{"formula": "Al2SeSBr2", "sg": "Pm", "xc": "GW (G0W0@HSE06)", "median optical excitation energy [eV]": 9.487}
{"formula": "Zn2SeS", "sg": "P4/nmm", "case": "4 + 4 superlattice", "xc": "r²SCAN", "density of states within about 0.4 eV of the Fermi energy [states/eV per atom]": 0.196}
{"formula": "Cd4CoCu3", "sg": "P4/mmm", "xc": "HSE06", "density of states within about 0.4 eV of the Fermi energy [states/eV per atom]": 0.227, "spin polarization ratio near the Fermi energy [%]": -6.44, "highest spin moment of any atom [Bohr magnetons]": 1.988}
{"formula": "LuScNi2Al4", "sg": "C2/m", "case": "2 + 2 superlattice", "xc": "r²SCAN", "density [g/cm³]": 5.678, "mean NN distance [Å]": 2.486, "a-axis lattice constant [Å]": 9.650, "lattice parameter b [Å]": 4.018, "c [Å]": 13.43, "interaxial angle β in the conventional cell [deg]": 90.02}
{"formula": "Ti2Co3Ir3", "sg": "R-3m", "case": "2 + 2 superlattice", "xc": "r²SCAN", "volume per atom [A^3/atom]": 13.4}
{"formula": "Cd2OTe", "sg": "I-42d", "xc": "PBEsol", "reflectivity R(λ = 589 nm) [%]": 34.03, "optical constant n at 589 nm": 3.338, "extinction coefficient at 589 nm": 1.192, "optical constant n at 193 nm": 1.575, "extinction coefficient at 193 nm": 2.001}
{"formula": "Ag2BrI", "case": "2D sheet, two layers, turned 180°, I over a hollow", "xc": "r²SCAN+D3(BJ)", "remark": "doubtful", "EA [eV]": 4.67}
{"formula": "MgCN2", "sg": "R-3m", "xc": "r²SCAN", "volume per atom [A^3/atom]": 10.8}
{"formula": "Ni2AsSe2", "case": "2D sheet, two layers, parallel, Se over Se", "xc": "rev-vdW-DF2", "WF [eV]": 5.40}
{"formula": "SnAt2", "case": "2D sheet", "xc": "HSE06", "EA [eV]": 3.69}
{"formula": "Au3Sn", "sg": "Imm2", "xc": "v2-sregTM", "theoretical Eg [eV]": 0.00}
{"formula": "Pt2B", "sg": "P4/mmm", "xc": "PBEsol", "compression modulus [GPa]": 281}
{"formula": "InGa2AsPSb", "sg": "Pmn21", "case": "2 + 2 superlattice", "xc": "r²SCAN", "volume per atom [A^3/atom]": 25.5}
{"formula": "AuIn", "sg": "P63/mmc", "xc": "r²SCAN+D3(BJ)-ATM", "density of states within about 0.4 eV of the Fermi energy [states/eV per atom]": 0.395}
{"formula": "BaSrPb4", "sg": "P2/m", "case": "1 + 1 superlattice", "xc": "vdW-DF2", "compression modulus [GPa]": 26}
{"formula": "Cu4Sn2BiSb", "sg": "P-6m2", "case": "2 + 2 superlattice", "xc": "MGGAC", "density of states within about 0.4 eV of the Fermi energy [states/eV per atom]": 0.353}